Calculated properties

Q: What does r2SCAN give for TiVO<sub>4</sub> (Pmc2<sub>1</sub>)?
A: The E<sub>form</sub> is -2.91 eV per atom.

Task: estimate the vdW-DF2 result for FeCu<sub>7</sub> (Fm-3m) (remark: not the ground state; doubtful: it includes the strain energy of another functional's geometry).
Answer: E<sub>form</sub> 0.18 eV per atom

Task: estimate the PBEsol result for Au<sub>2</sub>In<sub>2</sub>S<sub>3</sub>Te (C2).
Answer: theoretical density 6.982 g/cm^3, cell length a 12.41 Å, unit cell dimension b 5.955 Å, lattice parameter c 6.084 Å, conventional unit-cell parameter β 116.4 degrees and mean bond length between the Au site and its 4 nearest neighbours 2.671 Å

Task: estimate the MACE-MPA-0 (machine-learned potential) result for PbTiGeO<sub>5</sub> (C2/c) (remark: without LO-TO splitting).
Answer: highest optical phonon frequency at Γ 786 cm⁻¹

Task: estimate the r2SCAN result for RuIr (P-3m1) (-1% equibiaxial strain in (0001)).
Answer: strain perpendicular to the (0001) plane 0.684 %

Q: What does MGGAC give for MgReS<sub>4</sub> (Cmmm)?
A: The net magnetic moment μ is 0.15 Bohr magnetons per atom.

Task: estimate the PET-OMat-S (machine-learned potential) result for ZrTiPd<sub>2</sub>Si<sub>4</sub> (Pm) (+0.75% equibiaxial strain in (001)).
Answer: mean atomic volume 15.8 Å3/atom

Task: estimate the evGW0@r²SCAN result for C2H6Hg (P21/c).
Answer: calculated direct gap E<sub>g</sub>,dir 6.533 eV

Task: estimate the HSE06 result for In2B2P3Sb (R3m) (remark: doubtful: it includes the strain energy of another functional's geometry).
Answer: E<sub>form</sub> 0.08 eV per atom

Q: What does r2SCAN give for Fe<sub>5</sub>Al<sub>3</sub> (Cmmm) (uniaxial strain ε = -0.75% along [001]) (remark: doubtful: it relaxed to a cell whose proportions differ from the given one's by over 8%)?
A: The calculated energy band gap is 0.00 eV.

Q: What does PET-OMAD-S (machine-learned potential) give for Al<sub>5</sub>N<sub>2</sub>As<sub>2</sub>Sb (R3m)?
A: The mean atomic volume is 18.2 Å3/atom.

Q: What does HSE06+BSE give for ScZrTaO<sub>6</sub> (P4<sub>2</sub>nm)?
A: The E<sub>b</sub> (lowest direct exciton) is 0.457 eV and the refractive index n at 589 nm with electron-hole interaction is 2.286.